Calculations on the reaction MoO(acac)2(OH)* → MoO(acac)2* + OH* on Mo(110) (acac: acetylacetonate) with harmonic transition-state theory on rev-vdW-DF2 (remark: this method missed its lab check on barriers) yield a decadic logarithm of the forward rate coefficient in s⁻¹ at 200 °C of 5.3, a decadic logarithm of the forward rate coefficient in s⁻¹ at 300 °C of 6.8, a decadic logarithm of the forward rate coefficient in s⁻¹ at 400 °C of 7.8 and a log10 of the reverse rate constant in s⁻¹ at 300 °C, per site at unit coverages of 1.2.
With harmonic transition-state theory on rev-vdW-DF2, we obtain for the reaction Ru(C2H5)Cp(CO)2* + O* → Ru(cyclo[CCHCHCHCH])(C2H5)(CO)2* + OH* on Ru(10-11) (remark: this method missed its lab check on barriers; a lower minimum lies just before the saddle) a log10(kf/s⁻¹) at 200 °C, per site at unit coverages of 7.4, a log10(kf/s⁻¹) at 300 °C, per site at unit coverages of 8.4 and a log10(kf/s⁻¹) at 400 °C, per site at unit coverages of 9.1.